| Compound | Case | Functional | Remark | Result |
|---|---|---|---|---|
| alpha-cristobalite SiO2 (101) surface, single silanol coverage 4.9 /nm² | reaction O-Zr(C5H5)(NMe2)2* + H → O-Zr(C5H5)(NMe2)* + HNMe2 (ligand's removal by a hydrogen atom; following O-H* + ZrCp(NMe2)3 → O-Zr(C5H5)(NMe2)2* + HNMe2; the grafted Zr is bonded to one O of the surface), 1.63 nm² supercell | r2SCAN+rVV10 | the surface has already gained unpaired spins | zero-point energy correction to the activation energy from the adsorbed state -0.01 eV; ZPE correction to the adsorption energy of the unreacted adsorbed state 0.15 eV |
| hydroxylated α-Al2O3 substrate, (0001) face, bridging OH site density 15.3 nm⁻² | reaction O-MoCl4* + H2O → O-MoCl3(OH)* + HCl (co-reactant's ligand exchange; following O-H* + MoCl5 → O-MoCl4* + HCl; the grafted Mo is bonded to one O of the surface), 1.37 nm² supercell | r2SCAN+rVV10 | - | zero-point energy correction to the activation energy from the adsorbed state -0.03 eV; zero-point energy correction to the transition-state energy relative to the separated reactants 0.07 eV; ZPE correction to the adsorption energy of the unreacted adsorbed state 0.10 eV; zero-point energy correction to the reaction energy from the separated reactants to the separated products -0.05 eV |
| otherwise H-covered 4H-SiC(000-1) | reaction SiCl4(g) → SiCl3* + Cl* (dissociative adsorption) at two neighbouring top atoms (bare C and bare C), 0.98 nm² cell | r2SCAN+rVV10 | - | zero-point energy correction to the activation energy from the adsorbed state -0.03 eV; zero-point energy correction to the transition-state energy relative to the separated reactants -0.02 eV; ZPE correction to the adsorption energy of the unreacted adsorbed state 0.01 eV; zero-point correction to ΔE_rxn, from the separated reactants to the product 0.04 eV |
| biaxially strained H-covered Ge(001)-(2×1), ε = −1.5% | reaction H* + H* → H2(g) (recombinative desorption) at the two atoms of one dimer (Ge-H and Ge-H), 2.48 nm² supercell | r2SCAN+rVV10 | - | ΔE_ZPE of activation -0.12 eV; ZPE(separated products) − ZPE(initial state) -0.13 eV |